DFT results

Sc single atom on pristine 1T-phase PtSe2 monolayer, free-standing, at the global energy minimum / r2SCAN+rVV10 / vertical distance from the sheet midplane 0.64 Å / atoms-in-molecules (AIM) charge on Sc 1.76 e / Hirshfeld moment on Sc 0.01 μ_B / net spin magnetization 1 μ_B / nearest-neighbour Sc–Pt distance 2.45 Å / nearest-neighbour Sc–Se distance 2.58 Å
one V atom on free-standing monolayer 1H-MoS2 with a 21.8° tilt boundary of pentagons and heptagons, with S-S bonds, at the transition state for passing through / r2SCAN+rVV10 / vertical distance from the sheet midplane 1.39 Å / atoms-in-molecules (AIM) charge on V 1.23 e / Hirshfeld moment on V 1.95 μ_B / net spin magnetization 5 μ_B / nearest-neighbour V–S distance 2.24 Å / nearest-neighbour V–Mo distance 2.74 Å
single Na atom on freestanding 1H-TaS2 monolayer with an S divacancy formed by removing the top and bottom S atoms of one column, at the transition state for crossing the sheet / rev-vdW-DF2 / vertical distance from the sheet midplane 0.17 Å / atoms-in-molecules (AIM) charge on Na 0.77 e / Hirshfeld moment on Na 0.00 μ_B / net spin magnetization 0 μ_B / nearest-neighbour Na–S distance 2.64 Å / nearest-neighbour Na–Ta distance 3.00 Å
one Sn atom on ideal, vacancy-free freestanding monolayer graphene, at the transition state for crossing the sheet / r2SCAN+rVV10 / vertical distance from the sheet midplane 0.33 Å / atoms-in-molecules (AIM) charge on Sn 1.60 e / Hirshfeld moment on Sn 0.21 μ_B / net spin magnetization 2 μ_B / nearest-neighbour Sn–C distance 2.00 Å / structural deformation energy of the sheet 14.53 eV